Simulation summary

We ran r2SCAN on Zr3Ni6Si2 in Im-3m (remark: the magnetic order is undecided) and found that its max. atomic moment is 0.15 Bohr magnetons, its saturation magnetization is 0.07 T, its magnitude of the spin polarisation P at the Fermi energy is 35 % and its energy change from FM to the most stable non-FM ordering is 3 meV per magnetic atom. When Ca2Si3O8 in #14 is calculated with HSEsol, the cell volume per atom is 13.6 Å^3/atom. When the (22-41) surface of Ba2RuGe3 in P-62m is calculated with r2SCAN, the γ_surf is 0.44 J/m2. When the (001) MnAuHg surface in #99 is calculated with r2SCAN, the γ_surf is 0.48 J/m2. We ran LDA on Zn24S23 in #6 and found that its cell volume per atom is 18.5 Å^3/atom. When Ga2Te3 in #136 is calculated with r2SCAN+rVV10, the E_form is -0.35 eV atom⁻¹. When Ga2Te3 (α, F-43m) is measured, the formation enthalpy is -239 kJ/mol. When InAlN2 in #1 is calculated with r2SCAN+rVV10, the calculated density is 5.55 g cm⁻³, the energy above the convex hull of competing phases is 47 meV/atom and the energy of cohesion is 4.86 eV atom⁻¹. We ran r2SCAN+U on BeNiAl4O8 in #166 and found that its max. atomic moment is 1.71 Bohr magnetons, its saturation magnetization is 0.00 T and its energy change from FM to the most stable non-FM ordering is -5 meV per magnetic atom. We ran r2SCAN on Be2SnO4 in #148 and found that its E_form is -2.35 eV atom⁻¹. We ran r2SCAN+U on RbPuCl6 in P-31c and found that its E_form is -1.81 eV atom⁻¹. We ran LDA on Pd5Se4 in #87 and found that its calculated density is 9.13 g cm⁻³, its energy above the convex hull of competing phases is 80 meV/atom and its total DOS at the Fermi energy is 0.60 per eV per atom. We ran r2SCAN on Cs3BiO3 in #198 and found that its calculated energy gap is 3.55 eV. When YZnWO5 in #55 is calculated with r2SCAN, the E_form is -2.61 eV atom⁻¹. We ran r2SCAN on the (110) Cd2P5 surface in #216 (remark: may be polar) and found that its γ_surf is 0.78 J/m2. We ran r2SCAN on CsNb16C8P4Se8 in #187 and found that its calculated density is 5.98 g cm⁻³, its energy above the convex hull of competing phases is -9 meV/atom, its energy of cohesion is 6.31 eV atom⁻¹ and its total DOS at the Fermi energy is 0.26 per eV per atom. When Zn5S3F4 in #20 is calculated with r2SCAN with spin-orbit coupling, the valence-band-edge spin splitting calculated with r²SCAN is 0.000 meV, the coefficient of the k-linear term in the valence-band-edge spin splitting calculated with r2SCAN is 0.03 eV Å, the relative weight of the Rashba component in the r2SCAN valence-band-edge spin texture is 0.00 %, the r2SCAN spin splitting at the conduction band minimum is 0.000 meV and the linear spin-splitting coefficient at the conduction band minimum (r2SCAN) is 0.00 eV Å. When Ca4Ga2PaTaO12 in P-1 is calculated with r2SCAN, the K_0 is 164 GPa. When PdF4 in Fdd2 is calculated with r2SCAN+rVV10, the E_form is -1.39 eV atom⁻¹. We ran r2SCAN on Cs3Bi7O9Te3 in #185 and found that its K_0 is 12 GPa. When the (010) BiCuS surface in #1 is calculated with r2SCAN, the γ_surf is 0.27 J/m2. When Sc2WO6 in #13 is calculated with r2SCAN, the calculated density is 6.27 g cm⁻³, the energy above the convex hull of competing phases is 6 meV/atom and the energy of cohesion is 6.88 eV atom⁻¹. We ran HSEsol on Cu11Hg6CdSn5BTe24 in #1 and found that its calculated energy gap is 0.51 eV. When CaCo2Si2 in #139 (face: (0 0 1)) is calculated with r2SCAN, with faces that a learned potential relaxed and DFT didn't, the E_f (5 nm NP, from slabs relaxed by MLIP, not DFT) is -0.333 eV atom⁻¹. We ran r2SCANh on Bi4Ge5BO17F in #1 and found that its total magnetic moment per atom is 0.00 μ_B/atom.